Simulation summary

Ta4GaSiB4 (P2/c), (010) facet, slab: large | RPBE | ΔE_ads(CO) at the RPBE level: -0.42 eV
TiMoGa6 (I41/amd), (102) facet | RPBE | ΔE_ads(CO) at the RPBE level: -1.96 eV
LiIrAl2 (Fm-3m), (110) facet | RPBE | ΔE_ads(CO) at the RPBE level: -1.37 eV
La2Ir (Pnma), (101) surface, slab: large | RPBE | ΔE_ads(CO) at the RPBE level: -1.60 eV
Ag2Ir3Te9 (Cmcm), (001) surface | RPBE | ΔE_ads(CO) at the RPBE level: -0.06 eV | ΔE_ads(COOH) at the RPBE level: -0.05 eV | RPBE adsorption energy difference (CO minus COOH): -0.02 eV
Pd5Al4Sn2 (P-3m1), (0001) facet, slab: large | RPBE | ΔE_ads(CO) at the RPBE level: -0.01 eV
ReIrAl3 (Cmcm), (001) surface | RPBE | ΔE_ads(CO) at the RPBE level: -2.50 eV
PbBi8Sc7Te24 (R3m), (0001) facet | RPBE | ΔE_ads(CO) at the RPBE level: -0.01 eV
Ti4Ta2Sn3C4 (P63/mmc), (0001) surface | RPBE | ΔE_ads(CO) at the RPBE level: 0.00 eV
Pd8Au7In3 (Cmmm), (331) facet | RPBE | ΔE_ads(CO) at the RPBE level: -0.98 eV
Rh3In5SiTe (Fmm2) | RPBE (remark: −1.25 eV and −1.12 eV on other faces) | ΔE_ads(CO) at the RPBE level: -1.42 eV
NiZn3 (P63/mmc), (0001) surface, slab: large | RPBE (remark: relaxed again to a volume 8% larger than its try's) | ΔE_ads(CO) at the RPBE level: -1.20 eV
Sc3Se4 (I4/mmm), (100) facet | RPBE | ΔE_ads(CO) at the RPBE level: -0.51 eV
Ru3Ir (P63/mmc), (0001) facet, slab: large | RPBE | ΔE_ads(CO) at the RPBE level: -1.80 eV
Ta6Au3N2 (C2/m), (001) surface, slab: large | RPBE | ΔE_ads(CO) at the RPBE level: -0.29 eV
ScNiB3 (R-3m), (0001) facet | RPBE | ΔE_ads(CO) at the RPBE level: -1.22 eV
LaPdGeO (P4/nmm), (001) surface, slab: large | RPBE | ΔE_ads(CO) at the RPBE level: -0.52 eV
LiMg2Cu3 (P63/mmc), (0001) facet | RPBE | ΔE_ads(CO) at the RPBE level: -0.27 eV
Ta9Au2 (I4/mmm), (001) facet | RPBE | ΔE_ads(CO) at the RPBE level: -0.37 eV
GaSn2Bi (I-42d), (001) facet | RPBE (remark: relaxed again to a volume 10% larger than its try's) | ΔE_ads(CO) at the RPBE level: -0.18 eV | ΔE_ads(COOH) at the RPBE level: -0.07 eV | RPBE adsorption energy difference (CO minus COOH): -0.11 eV
TaNb2Ge2C2 (P63/mmc), (0001) facet, slab: large | RPBE | ΔE_ads(CO) at the RPBE level: -0.07 eV
K2NiO2 (I4/mmm), (110) facet | RPBE (remark: relaxed again to a volume 14% larger than its try's) | ΔE_ads(CO) at the RPBE level: -0.97 eV
Ni3GeTe2 (P63/mmc), (0001) surface | RPBE | ΔE_ads(CO) at the RPBE level: -0.01 eV
Na2PdPtIn (Cc) | RPBE (remark: relaxed again to a volume 11% larger than its try's) | ΔE_ads(CO) at the RPBE level: -1.40 eV
ZrPtGa2 (Cmcm), (010) surface | RPBE | ΔE_ads(CO) at the RPBE level: -0.64 eV | C adsorption energy (RPBE): 2.16 eV | C adsorption energy minus CO adsorption energy (RPBE): 2.80 eV
CsTi2As2O (P4/mmm), (001) facet, slab: large | RPBE | ΔE_ads(CO) at the RPBE level: -0.12 eV
Rh2InPb (Fm-3m), (100) facet | RPBE | ΔE_ads(CO) at the RPBE level: -1.14 eV
SrLaPTe (R3m), (11-20) facet | RPBE (remark: relaxed again to a volume 10% larger than its try's) | ΔE_ads(CO) at the RPBE level: -0.57 eV | ΔE_ads(H2O) at the RPBE level: -0.83 eV | RPBE adsorption energy difference (CO minus H2O): 0.25 eV
Cr5Si2B6 (Amm2), (001) facet, slab: large | RPBE | ΔE_ads(CO) at the RPBE level: -0.73 eV
CaF2-type nickel disilicide, slab: large | RPBE (remark: −0.91 eV on another face) | ΔE_ads(CO) at the RPBE level: 0.01 eV
Chevrel-phase ThMo6S8, (11-20) facet | RPBE | ΔE_ads(CO) at the RPBE level: -0.99 eV
orthorhombic platinum monosilicide (Pnma), (010) facet, slab: large | RPBE | ΔE_ads(CO) at the RPBE level: -0.61 eV